First-principles data

Sc$_{4}$Bi$_{2}$O (100) surface (I4/mmm, tetragonal), 4.3 Å thick film
functional: MACE-MPA-0 (machine-learned potential)
surface formation energy: 0.70 J m⁻²

vanadium(III) nitride (VN) (I4$_{1}$md, tetragonal), (110) surface, 4.7 Å thick film
functional: PBEsol
E$_{vac}$ − E$_{CBM}$: 3.26 eV

Sn$_{3}$Si$_{7}$ (Imm2, orthorhombic), neutral vacancy on the Sn sublattice (V$_{\mathrm{Sn}}$) (site 2 of 3), calculated in a cell of 30 atoms
functional: rev-vdW-DF2
D(E) averaged from about 0.4 eV below to about 0.4 eV above E$_{F}$: 0.145 states/eV per atom

AgMnZrS4 (Imma)
functional: r2SCAN
remark: not the ground state
ΔE$_{f}$: -1.13 eV atom⁻¹

Cd2Au2InSn (P-4m2)
functional: LDA
theoretical energy gap: 0.00 eV

GeSi11 (P31m)
functional: LDA
theoretical widest gap in the density of states around E$_{F}$: 0.314 eV
theoretical highest occupied to lowest unoccupied eigenvalue gap: 0.314 eV

Nb$_{3}$Si$_{2}$ (P4/mbm, tetragonal), Li substitutional on Si (Li$_{\mathrm{Si}}$), doped with 6.25% lithium
functional: r2SCAN+SOC
D(E) averaged from about 0.4 eV below to about 0.4 eV above E$_{F}$: 0.493 states/eV per atom

Rb$_{2}$PdCl$_{3}$I (Amm2, orthorhombic), neutral Rb interstitial (Rb$_{\mathrm{i}}$), calculated in a cell of 28 atoms
functional: r2SCAN
displacement d$_{max}$ of the most displaced host atom: 0.371 Å

CaGe$_{3}$ (100) surface (I4/mmm, tetragonal), 7.6 Å thick film
functional: HSE06
workfunction: 3.50 eV

Sr$_{3}$Ni$_{4}$Sb$_{4}$ (I$\bar{4}$2m, tetragonal), La substitutional on Sr (La$_{\mathrm{Sr}}$), 1-in-9 replacement
functional: r2SCAN
D(E) averaged from about 0.4 eV below to about 0.4 eV above E$_{F}$: 0.631 states/eV per atom

UCu$_{2}$P$_{2}$O$_{10}$ (C2/m, monoclinic), neutral vacancy on the O sublattice (V$_{\mathrm{O}}$) (site 1 of 4), calculated in a cell of 30 atoms
functional: r2SCAN
total magnetic moment per cell: 0.000 μ_B
maximum site-projected spin moment: 0.693 μ_B

trisodium bismuthide (Na$_{3}$Bi) (P$\bar{3}$c1, trigonal), (0001) surface, 14.4 Å thick film
functional: LDA
E$_{vac}$ − E$_{CBM}$: 3.07 eV

CmSe$_{2}$ (P4/nmm, tetragonal)
functional: r2SCAN
remark: doubtful
spin polarisation in the vicinity of the Fermi level: 0.46 %

silver aluminium oxide (AgAlO$_{2}$) (P6$_{3}$/mmc, hexagonal), Cr substitutional on Ag (Cr$_{\mathrm{Ag}}$), 1-in-8 replacement
functional: r2SCAN
energy of substitution: -0.55 eV

Ga4TeSeS2, neutral sulfur antisite on the selenium site (S(Se)) in a sheet, 32-atom cell
functional: HSE06
theoretical widest gap in the density of states around E$_{F}$: 2.430 eV
theoretical highest occupied to lowest unoccupied eigenvalue gap: 2.430 eV

SrCa$_{2}$Zn$_{2}$ (P4/mbm, tetragonal)
functional: PBEsol
ΔE$_{f}$: -0.14 eV atom⁻¹